First-principles data

Formula & Symmetry & Functional & Result \\
\hline
Al2 Ca1 Ni1 & Cmcm, orthorhombic & DFT-r2SCAN & unscreened plasma energy of free electrons 4.66 eV; least unscreened plasma energy over polarisations 3.76 eV; lowest plasmon 13.70 eV; plasmonic quality −ε1/ε2 at 633 nm 0.14; sunlight absorbed by an opaque piece 41 %; daylight through a 10 nm film 35 % \\
Al1 Mg1 Sr2 & P4/mmm, tetragonal & DFT-r2SCAN & mean Bader charge (Sr) 1.20 e; mean Bader charge (Mg) -0.85 e; mean Bader charge (Al) -1.55 e \\